DFT results

Compound; Symmetry; System; measured; Theory; Remark; Result
WSiC2; R3m; neutral Si vacancy, 28-atom cell, from the pure elements; -; DFT-PBE; doubtful: it includes the strain energy of another functional's geometry; defect formation energy 3.59 eV
(11-20)-oriented AuNiSb2 surface; P-3m1; 8.4 Å film; -; DFT-PBE; -; surface energy 0.58 J/m²
(0001)-oriented C40 Si2Ta surface; -; 6.6 Å film; -; DFT-PBEsol; -; density of states within about 0.2 eV of the Fermi level 0.841 states/eV per atom
(001)-oriented Si surface; C2/m; 11.1 Å film, hydrogen-capped; -; DFT (r2SCAN); -; electron affinity 3.83 eV
(110)-oriented AgW4 surface; I4/mmm; 4.6 Å film; -; DFT (LDA); doubtful: it includes the strain energy of another functional's geometry; surface energy 2.76 J/m²
Ag2O4SiZn; Pc; Ga-on-Si substitution, 1 in 4; -; DFT-PBEsol; -; substitution energy 4.44 eV
(111)-oriented α-Fe surface; -; 6.4 Å film; bulk Fe (Im-3m): band gap = 0 eV (a metal, no gap); DFT-PBEsol; -; computed band gap 0.00 eV
MoTe4Ti; P-6m2; -; -; DFT (LDA); -; density of states within about 0.4 eV of the Fermi level 0.444 states/eV per atom
SbSeI; Pnma; Bi substituting for Se, 1 in 8; -; optB88-vdW; doubtful: it includes the strain energy of another functional's geometry; substitution energy 1.37 eV
emplectite (BiCuS2); -; neutral Cu monovacancy, 32-atom cell; -; DFT-PBEsol; -; "mean outward shift of the defect site's first shell of neighbours -0.003 Å; largest shift of a host atom 0.109 Å"
(100)-oriented O5Ta2 surface; Pmmn; 9.6 Å film; -; DFT-PBE; doubtful: it includes the strain energy of another functional's geometry; surface energy 0.67 J/m²
Al3Bi2GaPSb; Cm; -; -; DFT-PBEsol; -; energy of mixing from Ga4PBi2Sb and Al4PBi2Sb in the I-42m structure 3.098 meV/atom